crystal & space group & system & method & remark & result \\
\hline
bare Ir(111) & - & C atom (bonded to H, 2 C and Hf; one of 5 alike) of intact adsorbed HfCp(NMe2)3, coverage 0.98 per nm² & r²SCAN ΔSCF on r²SCAN+rVV10 geometries & not checked against measurements; the hole is probably overscreened in this small cell; a charge-transfer final state, so the main line may lie higher & core-level C 1s binding-energy shift (relative to C bonded to H, 2 C and Hf in gaseous HfCp(NMe2)3, after adding the adsorbate-free surface's work function) 0.71 eV; final-state (screening) part of the C 1s shift (relative to C bonded to H, 2 C and Hf in gaseous HfCp(NMe2)3, after adding the adsorbate-free surface's work function) -1.53 eV \\
a-In–Ga–Zn–O with cation ratio In:Ga:Zn = 1:3:2 & - & O atom (bonded to 1 In and 2 Ga at 1.79 to 2.04 Å), no defects, quench #5 & r²SCAN with semicore states & such values missed their lab check; a learned potential made the glass & ¹⁷O quadrupole coupling C_Q (eQV_zz/h) 4.42 MHz \\
CdTe (cadmium telluride) & F$\bar{4}$3m & 1/2⟨110⟩{001} edge dislocation, slip vector 1/2⟨110⟩ on (001), dislocation line ∥ ⟨110⟩, minimum-energy core of those found, 23 Å between the two cores of the dipole & r²SCAN & not checked against measurements; the crystal between the cell's cores is strongly sheared & lowest Voronoi volume change per atom with respect to the bulk, Cd core -7.0 %; most positive relative deviation of an atom's Voronoi cell volume from its bulk value at the Cd core 17.9 % \\
gaseous [WOF4]2 & - & - & PBE0-D3(BJ) & - & dipole moment 0.00 D; orbital energy of the HOMO -11.73 eV; calculated HOMO-LUMO energy gap 7.53 eV; ZPE 71.6 kJ mol⁻¹; entropy at 298 K and standard pressure 508 J/(mol K); strongest infrared absorption peak, harmonic wavenumber 723 cm^-1 \\